compound, case, functional, remark, shortest bond length between an Cl atom of the adsorbate and an Sr atom of the surface [Å], shortest bond length between an Al atom of the adsorbate and an O atom of the surface [Å], largest Al-Cl bond length change upon adsorption [Å], largest Al-C bond length change upon adsorption [Å], largest C-H bond length change upon adsorption [Å]
"AlMe2Cl adsorbed on hydroxylated tetragonal SrTiO3(001), SrO-ended, with 3.3 OH that bridge two Sr and 3.3 lattice OH per nm²", "molecular adsorbate, areal density 0.83 nm⁻²", r2SCAN+rVV10, "partly dissociated, with a bond stretched by over 18%; the real surface's reconstruction is left out; the surface is metastable, as it has a lower form", 3.13, 1.80, 0.382, 0.083, 0.011